{"formula": "La₂AuGe", "case": "(110) slab, approximately 10 Å thick, indexed in the ordered unit cell, with Y on the outermost La sites", "xc": "DFT-HSE06", "E_vac − EF [eV]": 3.43}
{"formula": "CsCaBr₃", "sg": "Cmcm", "case": "(100) surface plane, film thickness 8.6 Å", "xc": "DFT-HSE06", "electron affinity [eV]": 2.07}
{"formula": "In2GaAlNP3", "sg": "Cm", "xc": "DFT-PBEsol", "atomic volume [Å³/atom]": 20.2}
{"formula": "HfZr2S3Te3", "sg": "P1", "xc": "rVV10", "cell length a [Å]": 3.808, "lattice constant b [Å]": 6.538, "c [Å]": 10.14, "mass density [g/cc]": 5.648, "average nearest-neighbor distance [Å]": 2.662, "mean interlayer spacing ⟨d⟩ [Å]": 6.510}
{"formula": "Ag₇Al₃", "sg": "Pmm2", "case": "(110) surface plane, film thickness 9.4 Å", "xc": "DFT-r2SCAN", "E_vac − EF [eV]": 4.48}
{"formula": "Pt₂NiCu₂Al₇", "sg": "Cm", "case": "neutral Cu-site vacancy (next to 5 Al and 3 Ni), 36 atoms per supercell, pure elements as reference", "xc": "DFT-HSE06", "remark": "doubtful: it includes the strain energy of another functional's geometry", "E_form [eV]": 0.25}
{"formula": "ZrTiAg8", "sg": "C2/m", "xc": "LDA (VWN)", "DOS near EF (about ±0.4 eV) [states/eV per atom]": 0.513}
{"formula": "Ba₂Au₃AgGa₄", "sg": "P4̄m2", "case": "neutral Ba-site vacancy, 30-atom simulation cell", "xc": "DFT-HSE06", "DOS near EF (about ±0.4 eV) [states/eV per atom]": 0.446}
{"formula": "Zr₄PtCu", "sg": "I422", "xc": "PET-MAD-S 1.6 (machine-learned potential)", "remark": "without LO-TO splitting", "highest optical phonon frequency at Γ [cm^-1]": 207}
{"formula": "Sc₃CoAu₂", "sg": "P4/mmm", "case": "neutral Au antisite on the Sc site (14-fold site), 24-atom simulation cell", "xc": "DFT-r2SCAN", "DOS near EF (about ±0.4 eV) [states/eV per atom]": 0.541, "spin polarization near EF [%]": 13.38, "total spin magnetic moment of the cell [Bohr magnetons]": 2.083, "largest atomic spin magnetic moment [Bohr magnetons]": 1.455}
{"formula": "Pd₃Au₂Al", "sg": "Cmmm", "case": "(010) surface plane, film thickness 12.4 Å", "xc": "DFT-r2SCAN", "surface energy [J/m²]": 1.53}
{"formula": "PbBPO5", "sg": "P3121", "case": "neutral Li interstitial, 24-atom cell", "xc": "AM05", "total spin magnetic moment of the cell [Bohr magnetons]": 1, "largest atomic spin magnetic moment [Bohr magnetons]": 0.063}
{"formula": "Hf₃Zr₂TiN₆", "sg": "P3̄m1", "case": "O incorporated on the N sublattice (site 2 of 3), sublattice concentration 1/24", "xc": "DFT-PBEsol", "substitutional energy [eV]": -1.20}
{"formula": "elpasolite Cs₂NaUCl₆", "case": "Se incorporated on the Cl sublattice, Se doping level: 16.7%", "xc": "PBEsol+U", "total spin magnetic moment of the cell [Bohr magnetons]": 2, "largest atomic spin magnetic moment [Bohr magnetons]": 2.108}
{"formula": "ZrNbN", "sg": "P4/nmm", "case": "(100) surface, 8.2 Å film", "xc": "DFT-PBEsol", "surface energy [J/m²]": 2.54}
{"formula": "Sr₄IrPd", "sg": "C2/c", "xc": "DFT-PBEsol", "bulk modulus K [GPa]": 30}
{"formula": "Ta₂Rh₂In", "sg": "I4/mmm", "case": "(001) surface plane, film thickness 8.4 Å", "xc": "HISS", "remark": "doubtful: it includes the strain energy of another functional's geometry", "surface energy [J/m²]": 4.40}
{"formula": "La2Cu2GeSn", "sg": "P-6m2", "xc": "DFT (LDA)", "remark": "doubtful", "DOS near EF (about ±0.2 eV) [states/eV per atom]": 0.475}
{"formula": "Zr₃CoPtNiAl₃", "sg": "P3", "case": "neutral Co interstitial, 27 atoms per supercell, pure elements as reference", "xc": "DFT-r2SCAN", "E_form [eV]": 2.60}
{"formula": "In₄GaAs₂Sb₃", "sg": "Imm2", "xc": "DFT-PBEsol", "calculated band gap [eV]": 0.00}
{"formula": "Cu₂GeSSe₂", "sg": "Cmc2₁", "xc": "vdW-DF2", "remark": "doubtful: the gap is so narrow that the bands may be crossed or inverted", "calculated minimum direct band gap [eV]": 0.126}
{"formula": "CaY₂Au₂CuIn₃", "sg": "Amm2", "case": "(110) surface plane, film thickness 5.4 Å", "xc": "DFT (LDA)", "E_vac − EF [eV]": 3.25}
{"formula": "AsS2", "sg": "P21", "case": "Ir substituting for As (site 3 of 4), 1 in 8", "xc": "r2SCAN+rVV10", "cell length a [Å]": 7.032, "lattice constant b [Å]": 10.11, "c [Å]": 7.530, "⟨d⟩ from the doped site to its 3 NNs [Å]": 2.335, "relative change in volume per atom [%]": -5.796}
{"formula": "Fe2SN3", "sg": "Pm", "xc": "DFT-PBEsol", "Poisson's ratio (Hill)": 0.213, "polycrystalline longitudinal sound velocity [km s⁻¹]": 8.755, "polycrystalline transverse sound velocity [km s⁻¹]": 5.284, "θD from elastic constants [K]": 846.5}